{"compound": "the gas-phase dissociation GaMe2(GeH3)⁺ → GaMe2⁺ + GeH3", "method": "ωB97M-V//ωB97X-D3(BJ)", "remark": "not checked against measurements", "energy of dissociation at 0 K [eV]": 0.61}
{"compound": "gas-phase reaction SiClBr2I⁻ → SiClBr2 + I⁻", "method": "ωB97M-V//ωB97X-D3(BJ)", "remark": "not checked against measurements", "energy of dissociation at 0 K [eV]": 1.44}
{"compound": "cleavage of free GeH(OH)⁺ into GeH and OH with the charge remaining on GeH", "method": "ωB97M-V//ωB97X-D3(BJ)", "remark": "not checked against measurements", "energy of dissociation at 0 K [eV]": 2.91}
{"compound": "gas-phase dissociation ZrF4(NCMe)⁺ (rearranged) → ZrF4 + MeCN⁺", "system": "NCMe: acetonitrile", "method": "ωB97M-V//ωB97X-D3(BJ)", "remark": "not checked against measurements", "energy of dissociation at 0 K [eV]": 1.60}
{"compound": "removal of one neutral hydrogen atom from PH(OH)⁺ in vacuum to leave P(OH)⁺", "method": "ωB97M-V//ωB97X-D3(BJ)", "remark": "not checked against measurements", "energy of dissociation at 0 K [eV]": 3.23}
{"compound": "gas-phase dissociation MoO2(NMe2)⁻ → MoO2 + NMe2⁻", "method": "ωB97M-V//ωB97X-D3(BJ)", "remark": "not checked against measurements", "energy of dissociation at 0 K [eV]": 4.98}
{"compound": "neutral loss of PbI from rearranged gaseous PbI2⁺ yielding I⁺", "method": "ωB97M-V//ωB97X-D3(BJ)", "remark": "not checked against measurements", "energy of dissociation at 0 K [eV]": 3.88}
{"compound": "loss of O⁺ from gas-phase LaO(OH)⁺ leaving neutral La(OH)", "method": "ωB97M-V//ωB97X-D3(BJ)", "remark": "not checked against measurements", "energy of dissociation at 0 K [eV]": 12.87}
{"compound": "gas-phase dissociation ReO2Me⁻ → Re(O)Me⁻ + O", "method": "ωB97M-V//ωB97X-D3(BJ)", "remark": "not checked against measurements; a ground state's spin is unsure", "energy of dissociation at 0 K [eV]": 7.77}
{"compound": "CuBr⁻ + Br dissociation channel of isolated CuBr2⁻", "method": "ωB97M-V//ωB97X-D3(BJ)", "remark": "not checked against measurements; the double hybrid and the other functionals disagree", "energy of dissociation at 0 K [eV]": 4.87}
{"compound": "the gas-phase dissociation PtCl2(CO)2⁻ → PtCl(CO)2⁻ + Cl", "method": "ωB97M-V//ωB97X-D3(BJ)", "remark": "not checked against measurements", "energy of dissociation at 0 K [eV]": 2.12}
{"compound": "the gas-phase dissociation SiEtCl⁻ → SiCl⁻ + C2H5", "method": "ωB97M-V//ωB97X-D3(BJ)", "remark": "not checked against measurements", "energy of dissociation at 0 K [eV]": 2.68}
{"compound": "gas-phase dissociation 2-C4F6⁻ → CF3CC⁻ + CF3", "system": "parent molecule: hexafluoro-2-butyne", "method": "ωB97M-V//ωB97X-D3(BJ)", "remark": "not checked against measurements", "energy of dissociation at 0 K [eV]": 2.23}
{"compound": "the gas-phase dissociation CF3CH2⁻ → CF3CH + H⁻", "system": "parent molecule: 2,2,2-trifluoroethyl radical", "method": "ωB97M-V//ωB97X-D3(BJ)", "remark": "not checked against measurements", "energy of dissociation at 0 K [eV]": 5.52}
{"compound": "loss of Cl⁺ from gas-phase ScFCl2⁺ leaving neutral ScFCl", "method": "ωB97M-V//ωB97X-D3(BJ)", "remark": "not checked against measurements", "energy of dissociation at 0 K [eV]": 7.26}
{"compound": "gas-phase dissociation Al(O2CH)3⁺ (rearranged) → Al(O2CH)2⁺ + O2CH", "method": "ωB97M-V//ωB97X-D3(BJ)", "remark": "not checked against measurements", "energy of dissociation at 0 K [eV]": 1.74}
{"compound": "gas-phase dissociation TaCl4(OMe)⁺ → TaCl3(OMe) + Cl⁺", "method": "ωB97M-V//ωB97X-D3(BJ)", "remark": "not checked against measurements", "energy of dissociation at 0 K [eV]": 7.02}
{"compound": "gas-phase dissociation HfMeCl2⁺ → HfCl2⁺ + CH3", "method": "ωB97M-V//ωB97X-D3(BJ)", "remark": "not checked against measurements", "energy of dissociation at 0 K [eV]": 3.44}
{"compound": "gas-phase dissociation C3H6⁺ → allyl + H⁺", "system": "parent molecule: propene, allyl: allyl radical", "method": "ωB97M-V//ωB97X-D3(BJ)", "remark": "not checked against measurements", "energy of dissociation at 0 K [eV]": 7.71}
{"compound": "gas-phase dissociation HfMeF⁻ → HfMe + F⁻", "method": "ωB97M-V//ωB97X-D3(BJ)", "remark": "not checked against measurements", "energy of dissociation at 0 K [eV]": 3.98}
{"compound": "gas-phase dissociation CoCp(OH2)⁻ (rearranged) → Co(OH2) + Cp⁻", "method": "ωB97M-V//ωB97X-D3(BJ)", "remark": "not checked against measurements", "energy of dissociation at 0 K [eV]": 2.82}
{"compound": "gas-phase reaction HfOI2⁻ → HfOI + I⁻", "method": "ωB97M-V//ωB97X-D3(BJ)", "remark": "not checked against measurements", "energy of dissociation at 0 K [eV]": 2.92}
{"compound": "the gas-phase dissociation SiHClI⁺ → SiHCl⁺ + I", "method": "ωB97M-V//ωB97X-D3(BJ)", "remark": "not checked against measurements", "energy of dissociation at 0 K [eV]": 3.35}
{"compound": "loss of H⁺ from gas-phase RuH(CO)2⁺ leaving neutral Ru(CO)2", "method": "ωB97M-V//ωB97X-D3(BJ)", "remark": "not checked against measurements", "energy of dissociation at 0 K [eV]": 8.92}